Computed values

compound	space group	system	theory	remark	surface formation energy [J/m^2]
Mg₂HgSe₃	Cmc2₁, No. 36	(100) surface plane	r2SCAN meta-GGA	-	0.33
Ag₇Cd	Fm3̄m, No. 225	(100) surface plane	r2SCAN meta-GGA	-	0.98
Lu₂Ni₂Al	Immm, No. 71	(013) surface plane, no spin	DFT-LDA	-	1.71
In₈W(PF₆)₇F₆	P1̄, No. 2	(1̄11) surface plane	r2SCAN meta-GGA	-	0.07
Zn8HfTi7F48	R-3	(01-12) surface	r2SCAN meta-GGA	may be polar	0.63
YPd₂Ge	Pnma, No. 62	(110) surface plane	r2SCAN meta-GGA	-	1.28
Hf5Si4	P41212	(102) surface	r2SCAN meta-GGA	-	2.17
Hf₂₄CrSi₁₅	Imm2, No. 44	(101) surface plane	r2SCAN meta-GGA	-	2.28
Pb₂₄O₂₃S	Amm2, No. 38	(011) surface plane	r²SCAN+rVV10	-	0.42
MnAsS₃	C2/m, No. 12	(001) surface plane	r²SCAN+rVV10	-	0.15
V2FeGe	P42/mmc	(101) surface	r2SCAN meta-GGA	-	2.43
Ti₃Si	P4₂/n, No. 86	(121) surface plane	r2SCAN meta-GGA	-	2.21
ScIrAl₅	P4/mmm, No. 123	(103) surface plane	r2SCAN meta-GGA	-	1.68
YAl₃₁Sb₁₆P₁₆	C2, No. 5	(101) surface plane	r2SCAN meta-GGA	-	0.90
ZrTi₂	P6/mmm, No. 191	(112̄0) surface plane	r²SCAN+rVV10	-	2.25
Cu₂MgSiTeSe₃	Cm, No. 8	(001) surface plane	r2SCAN meta-GGA	-	0.31